Computed values

tetragonal ZrO₂ (I4/m, tetragonal)
functional: SevenNet-0 (machine-learned potential)
ΔH_f: -3.3 eV/atom
lab value: ZrO2 (monoclinic, P21/c): formation enthalpy -1094.3 kJ/mol (298 K)

orthorhombic HfVN₂ (Pmmm, orthorhombic), (001) in-plane biaxial strain of -0.75%
functional: SevenNet-0 (machine-learned potential)
volume per atom: 10 A^3/atom

ThCr2Si2-type YIr₂Si₂
functional: LDA
minimum optical phonon frequency ω_min at the Γ point (imaginary modes negative): 111.4 cm^-1

tetragonal AgTlSe₂ (I4̄2d, tetragonal), at a pressure of 1.5 GPa
functional: r²SCAN
calculated band gap E_g: 0.0 eV
lab value: AgTlSe2 (phase not stated) at ambient pressure: band gap 0.72 eV